Formula & Space group & Method & Remark & E − E(P63/mmc ordering) [meV/atom] \\
\hline
ordered Na0.5Li0.5S & #164 & TPSS & doubtful: it includes the strain energy of another functional's geometry & 36.65 \\